DFT results

the gas-phase dissociative electron attachment e⁻ + CH2CHO → CHCHO⁻ + H, parent molecule: vinoxy radical | ωB97M-V//ωB97X-D3(BJ) (remark: not checked against measurements) | thermodynamic threshold (T = 0 K): 2.94 eV
dissociative electron attachment to gas-phase WHF2 yielding H⁻ and WF2 | CCSD(T)//ωB97X-D3(BJ) (remark: not checked against measurements; a ground state's spin is unsure) | thermodynamic threshold (T = 0 K): 1.79 eV
the gas-phase dissociative electron attachment e⁻ + ZrCl2(NMe2)2 → ZrCl2(NMe2)⁻ + NMe2 | r2SCAN-D4//ωB97X-D3(BJ) (remark: not checked against measurements) | thermodynamic threshold (T = 0 K): 2.98 eV
formation of the C2HF⁺ fragment ion via e⁻ + CH2=CF → C2HF⁺ + H + 2e⁻ in the gas phase, parent molecule: 1-fluorovinyl radical | r2SCAN-D4//ωB97X-D3(BJ) (remark: not checked against measurements) | thermodynamic threshold (T = 0 K): 13.31 eV
dissociative electron attachment to gas-phase CHF2O yielding F⁻ and HCOF, parent molecule: difluoromethoxy radical | ωB97M-V//ωB97X-D3(BJ) (remark: not checked against measurements) | thermodynamic threshold (T = 0 K): -2.18 eV
dissociative electron attachment to gas-phase PO2H yielding H⁻ and PO2 | CCSD(T)//ωB97X-D3(BJ) (remark: not checked against measurements) | thermodynamic threshold (T = 0 K): 2.72 eV
gas-phase reaction e + SiCl2Br2 → SiClBr2 + Cl⁺ + 2e | PBE0-D3(BJ)//ωB97X-D3(BJ) (remark: not checked against measurements) | thermodynamic threshold (T = 0 K): 17.41 eV
the gas-phase dissociative ionization e⁻ + IrO(OH)2 → IrO(OH)⁺ + OH + 2 e⁻ | PBE0-D3(BJ)//ωB97X-D3(BJ) (remark: not checked against measurements) | thermodynamic threshold (T = 0 K): 12.71 eV
the gas-phase dissociative ionization e⁻ + W(C2Me2)(CO)4 → W(CO)4⁺ + MeC≡CMe + 2 e⁻, C2Me2: 2-butyne | r2SCAN-D4//ωB97X-D3(BJ) (remark: not checked against measurements) | thermodynamic threshold (T = 0 K): 10.84 eV
gas-phase dissociative ionization e⁻ + InH(NEt2) → In(NEt2)⁺ + H + 2 e⁻ | ωB97M-V//ωB97X-D3(BJ) (remark: not checked against measurements) | thermodynamic threshold (T = 0 K): 7.81 eV
gas-phase ion-pair formation e⁻ + RuCpH(CO) → RuH(CO)⁺ + Cp⁻ + e⁻ | r2SCAN-D4//ωB97X-D3(BJ) (remark: not checked against measurements) | thermodynamic threshold (T = 0 K): 10.12 eV
the gas-phase dissociative ionization e⁻ + MoCl4(NCMe)2 → MoCl4(NCMe) + MeCN⁺ + 2 e⁻, NCMe: acetonitrile | PBE0-D3(BJ)//ωB97X-D3(BJ) (remark: not checked against measurements) | thermodynamic threshold (T = 0 K): 12.35 eV
electron-attachment-induced dissociation of gaseous VI into I⁻ and a neutral vanadium atom | r2SCAN-D4//ωB97X-D3(BJ) (remark: not checked against measurements; a ground state's spin is unsure) | thermodynamic threshold (T = 0 K): 0.60 eV
electron-attachment-induced dissociation of gaseous SrCl into Cl⁻ and a neutral strontium atom | B2GP-PLYP-D3(BJ)//ωB97X-D3(BJ) (remark: not checked against measurements) | thermodynamic threshold (T = 0 K): 0.76 eV
dissociative electron attachment to gas-phase TaCl3(NH2) yielding Cl⁻ and TaCl2(NH2) | B2GP-PLYP-D3(BJ)//ωB97X-D3(BJ) (remark: not checked against measurements; a ground state's spin is unsure) | thermodynamic threshold (T = 0 K): 0.98 eV
gas-phase dissociative attachment (e + IrF2(OH) → OH + IrF2⁻) | ωB97M-V//ωB97X-D3(BJ) (remark: not checked against measurements) | thermodynamic threshold (T = 0 K): -0.06 eV
the gas-phase dissociative electron attachment e⁻ + InOI → InO⁻ + I | CCSD(T)//ωB97X-D3(BJ) (remark: not checked against measurements) | thermodynamic threshold (T = 0 K): -0.16 eV
the gas-phase dissociative ionization e⁻ + BF2(OH) → BF2 + OH⁺ + 2 e⁻ | CCSD(T)//ωB97X-D3(BJ) (remark: not checked against measurements) | thermodynamic threshold (T = 0 K): 19.37 eV
gas-phase dissociative ionization e⁻ + MoCl4(OiPr) → MoCl3(OiPr) + Cl⁺ + 2 e⁻ | PBE0-D3(BJ)//ωB97X-D3(BJ) (remark: not checked against measurements) | thermodynamic threshold (T = 0 K): 15.39 eV
gas-phase electron-impact dissociative ionization e + AsOCl3 → AsCl3⁺ + O + 2e | CCSD(T)//ωB97X-D3(BJ) (remark: not checked against measurements) | thermodynamic threshold (T = 0 K): 13.49 eV
gas-phase dissociative ionization e⁻ + ZnEtPh → ZnEt + Ph⁺ + 2 e⁻ | PBE0-D3(BJ)//ωB97X-D3(BJ) (remark: not checked against measurements) | thermodynamic threshold (T = 0 K): 11.58 eV
gas-phase electron-impact dissociative ionization RhI(CO)2 + e⁻ → CO⁺ + RhI(CO) + 2e⁻ | PBE0-D3(BJ)//ωB97X-D3(BJ) (remark: not checked against measurements; a ground state's spin is unsure) | thermodynamic threshold (T = 0 K): 15.98 eV
gas-phase electron-impact dissociative ionization e + PdOF → PdO⁺ + F + 2e | ωB97M-V//ωB97X-D3(BJ) (remark: not checked against measurements) | thermodynamic threshold (T = 0 K): 12.50 eV
the gas-phase ion-pair formation e⁻ + BH(NHMe)2 → BH(NHMe)⁻ + NHMe⁺ (rearranged) + e⁻ | CCSD(T)//ωB97X-D3(BJ) (remark: not checked against measurements) | thermodynamic threshold (T = 0 K): 11.16 eV
electron-impact fragmentation of ScCl3(OH2) gas into the anion ScCl3⁻ and the cation H2O⁺ | B2GP-PLYP-D3(BJ)//ωB97X-D3(BJ) (remark: not checked against measurements) | thermodynamic threshold (T = 0 K): 11.96 eV
gas-phase electron-impact dissociative ionization e + PdH2 → PdH⁺ + H + 2e | CCSD(T)//ωB97X-D3(BJ) (remark: not checked against measurements; a species has a lower, rearranged form) | thermodynamic threshold (T = 0 K): 9.59 eV
gas-phase dissociative ionization e⁻ + SeMe(iPr) → Se(iPr)⁺ + CH3 + 2 e⁻ | PBE0-D3(BJ)//ωB97X-D3(BJ) (remark: not checked against measurements) | thermodynamic threshold (T = 0 K): 11.08 eV
gas-phase ion-pair dissociation e⁻ + WFCl2 → WFCl⁺ + Cl⁻ + e⁻ | r2SCAN-D4//ωB97X-D3(BJ) (remark: not checked against measurements) | thermodynamic threshold (T = 0 K): 8.95 eV
gas-phase dissociative ionization e⁻ + SiMe3(NH2) → SiMe2(NH2) + CH3⁺ + 2 e⁻ | CCSD(T)//ωB97X-D3(BJ) (remark: not checked against measurements) | thermodynamic threshold (T = 0 K): 13.70 eV
gas-phase electron-impact dissociative ionization Rh(PF3)3 + e⁻ → PF3⁺ + Rh(PF3)2 + 2e⁻ | PBE0-D3(BJ)//ωB97X-D3(BJ) (remark: not checked against measurements) | thermodynamic threshold (T = 0 K): 12.59 eV
gas-phase electron-impact dissociative ionization e + CH3Cl → CH3⁺ + Cl + 2e | B2GP-PLYP-D3(BJ)//ωB97X-D3(BJ) (remark: this method's mean absolute error is over its lab check's limit) | thermodynamic threshold (T = 0 K): 13.21 eV
the gas-phase dissociative electron attachment e⁻ + TeH(SiMe3) → TeH⁻ + SiMe3 | PBE0-D3(BJ)//ωB97X-D3(BJ) (remark: not checked against measurements) | thermodynamic threshold (T = 0 K): 0.91 eV